First-principles data

PbTiN2 [P-6m2] was studied in DFT (PBEsol), where its density of states within about 0.2 eV of the Fermi level equals 0.718 states/eV per atom, its mean Fermi velocity equals 3.053 10⁵ m/s, its spin polarisation near the Fermi level equals 41.05 % and its largest spin moment on one atom equals 0.858 μB.

Within SevenNet-0 (machine-learned potential), K2 O6 Te1 Ti1 [Amm2] is found to have a volume of 12.9 Å³/atom.

InS [P63mc] was studied in rSCAN (remark: doubtful), where its density of states within about 0.2 eV of the Fermi level equals 0.364 states/eV per atom.

Within SevenNet-0+D3(BJ) (machine-learned potential), La1 O1 P1 Zn1 [P4/nmm] is found to have a bulk modulus of 80 GPa.

Within DFT (LDA), a 2D sheet of S1 Se5 Sn3 (-1% biaxial strain in its plane) is found to have a hole mass (harmonic mean over directions) of 0.373 m_e.

Within DFT (PBE), Li1 O4 V2 [P21/m] (-4.5% uniaxial strain along [001]) is found to have a lattice constant a of 5.066 Å, a lattice constant b of 5.816 Å, a lattice constant c of 5.057 Å, a density of 3.854 g/cm³, a mean distance to the nearest neighbour of 1.909 Å and a shortest distance from O to its first shell of neighbours of 1.831 Å.

Pb1 S1 Te1 Zn1 [P4/mmm] (at 1.5 GPa) was studied in PET-MAD-S 1.6 (machine-learned potential), where its volume equals 25.2 Å³/atom.

Sc3GaN4 [R-3m] was studied in PBE0, where its calculated band gap equals 2.28 eV.

Na2MgSe2 [Ibam] (+2.4% uniaxial strain along [001], other dimensions held) was studied in DFT (LDA), where its hole mass (harmonic mean over directions) equals 0.526 m_e, its energy relative to the unstrained cell equals 1.772 meV/atom and its uniaxial stress, positive in tension equals 0.948 GPa.

Within SevenNet-0 (machine-learned potential), K1 Li1 O6 Ta2 [Amm2] is found to have a volume of 12.9 Å³/atom.

Within rev-vdW-DF2, Pt1 Se2 Te2 Ti1 [P-3m1] (at 1 GPa) is found to have a lattice constant a of 3.806 Å, a lattice constant c of 11.23 Å, a density of 7.734 g/cm³, a mean distance to the nearest neighbour of 2.643 Å, a shortest distance from Te to its first shell of neighbours of 2.664 Å and a longest distance from Te to its first shell of neighbours of 2.664 Å.

ordered In0.5Ga0.5Te [I222] (at 4 GPa) was studied in DFT (LDA), where its volume equals 24.8 Å³/atom.

Cd2 Hg1 Te3 [I-4m2] was studied in PET-OMat-S (machine-learned potential), where its volume equals 36.6 Å³/atom.

Measurements on AlSb (F-43m) find a shear modulus of 33 GPa (polycrystal, 298 K) and a Young's modulus of 83 GPa (polycrystal, 298 K). Within TPSS, wurtzite aluminium antimonide is found to have a shear modulus (Hill average) of 29.00 GPa, a Young's modulus (Hill average) of 73.30 GPa, an elastic constant C11 of 94.12 GPa, an elastic constant C12 of 34.63 GPa and an elastic constant C13 of 24.78 GPa.

Within DFT (r2SCAN), SnGe3Te4 [R-3m] (+0.8% biaxial strain in the (10-10) plane) is found to have a calculated band gap of 0.00 eV.

ordered AgCl0.5Br0.5 [P3m1] was studied in GFN1-xTB (tight binding) (remark: without LO-TO splitting), where its top optical phonon equals 200 cm-1.

Within DFT (PBEsol), MgCd5Te6 [P3m1] is found to have a lowest optical phonon at the zone centre (negative if imaginary) of 17.91 cm⁻¹.

Within PBE+D3(BJ), SrH4O3 [Pmc21] (+0.8% biaxial strain in the (100) plane) is found to have a mean electron mass of 0.48 m_e.

Cd1 Ni1 O2 [P3m1] was studied in hybrid DFT (HSE06), where its largest spin moment on one atom equals 1.625 μB.

Within PET-OMat-S (machine-learned potential), C1 Mo3 N1 Ta1 [Cm] (+1.5% biaxial strain in the (001) plane) is found to have an energy relative to the unstrained cell of 6.158 meV/atom and a mean in-plane stress, positive in tension of 4.902 GPa.

Ca1 O6 Sr1 Ti2 [Fm-3m] was studied in MACE-MPA-0 (machine-learned potential), where its bulk modulus equals 178 GPa.

C2 N3 Zr5 [I4/mmm] was studied in DFT (PBE), where its density of states within about 0.2 eV of the Fermi level equals 0.269 states/eV per atom.

Co1 Ge2 Ni1 Pd2 Si2 [Pm] was studied in DFT (PBE), where its density of states within about 0.2 eV of the Fermi level equals 0.314 states/eV per atom.

Within rSCAN, BaPbHfZrO6 [Pmmm] (-2% uniaxial strain along [010]) is found to have a calculated smallest direct gap of 4.074 eV.